First-principles data

compound	space group	functional	result	measured
monoclinic Bi3S5	P21/m	r2SCAN+rVV10	theoretical smallest direct band-gap energy Eg,dir 1.37 eV	-
orthorhombic MgAl2SiN4	Pmn21	HSE06	theoretical smallest direct band-gap energy Eg,dir 5.82 eV	-
LaTiSbS6	P-1	r2SCAN+rVV10	theoretical smallest direct band-gap energy Eg,dir 1.40 eV	-
MgSb4Te4	R3m	r2SCAN+rVV10	theoretical smallest direct band-gap energy Eg,dir 0.25 eV	-
trigonal Ni2HfZrS6	P312	r2SCAN+rVV10	theoretical smallest direct band-gap energy Eg,dir 0.62 eV	-
KCd2MnO4(OH)4	P-1	HSE06	theoretical smallest direct band-gap energy Eg,dir 1.48 eV; bandgap calculated with spin–orbit coupling (SOC) 1.48 eV	-
tetragonal KGaTe2	I-42d	r2SCANh	theoretical smallest direct band-gap energy Eg,dir 2.33 eV; bandgap calculated with spin–orbit coupling (SOC) 2.20 eV; crystallographic density Dx 4.17 g/cm3; E_hull (compound itself excluded from the hull) 37 meV atom⁻¹	-
tetragonal TaVI6	P42/m	r2SCAN+U+rVV10	theoretical smallest direct band-gap energy Eg,dir 0.12 eV	-
rhombohedral LiRuO3	R3c	HSE06	theoretical smallest direct band-gap energy Eg,dir 1.82 eV	-
RbIn3Al4Se8	P1	HSE06	theoretical smallest direct band-gap energy Eg,dir 2.06 eV; bandgap calculated with spin–orbit coupling (SOC) 1.88 eV	-
monoclinic Ag2TeO3	P21/c	r2SCANh	theoretical smallest direct band-gap energy Eg,dir 3.11 eV; bandgap calculated with spin–orbit coupling (SOC) 2.91 eV; crystallographic density Dx 7.07 g/cm3; E_hull (compound itself excluded from the hull) 25 meV atom⁻¹	-
rhombohedral Fe6SeO12	R-3	HSE06	theoretical smallest direct band-gap energy Eg,dir 3.12 eV	-
rhombohedral Mg3SbP	R-3	r2SCAN+rVV10	theoretical smallest direct band-gap energy Eg,dir 1.08 eV	-
CsTl2Fe3O6	P321	HSE06	theoretical smallest direct band-gap energy Eg,dir 3.56 eV	-
triclinic NaTi(HF2)F4	P-1	HSE06	theoretical smallest direct band-gap energy Eg,dir 6.67 eV	-
trigonal Al2As3F15	P31m	HSE06	theoretical smallest direct band-gap energy Eg,dir 7.21 eV; bandgap calculated with spin–orbit coupling (SOC) 7.11 eV	-
tetragonal GaTaO4	I41/a	HSE06	theoretical smallest direct band-gap energy Eg,dir 5.29 eV	-
cubic Cs3NaAu4	I-43m	HSE06	theoretical smallest direct band-gap energy Eg,dir 1.97 eV; bandgap calculated with spin–orbit coupling (SOC) 1.88 eV	-
monoclinic In4As2S3	Cc	r2SCAN+rVV10	theoretical smallest direct band-gap energy Eg,dir 0.97 eV	-
rhombohedral MnF	R-3m	HSE06	theoretical smallest direct band-gap energy Eg,dir 2.28 eV; crystallographic density Dx 4.00 g/cm3; E_hull (compound itself excluded from the hull) 221 meV atom⁻¹	-
orthorhombic Y3MoN5	Pnma	HSE06	theoretical smallest direct band-gap energy Eg,dir 2.29 eV; crystallographic density Dx 5.29 g/cm3	-
triclinic TiSiOF6	P-1	r2SCAN+rVV10	theoretical smallest direct band-gap energy Eg,dir 3.75 eV	-
monoclinic Y2O3	-	r2SCANh	theoretical smallest direct band-gap energy Eg,dir 5.65 eV; bandgap calculated with spin–orbit coupling (SOC) 5.44 eV; crystallographic density Dx 5.48 g/cm3; E_hull (compound itself excluded from the hull) 35 meV atom⁻¹	density 5.41 g/cm³ (monoclinic, theoretical (X-ray) density); Y2O3 (Ia-3): band gap 5.6 eV (approximate), band gap 5.6 eV (approximate value)
HgTaF6	P-1	HSE06	theoretical smallest direct band-gap energy Eg,dir 4.79 eV	-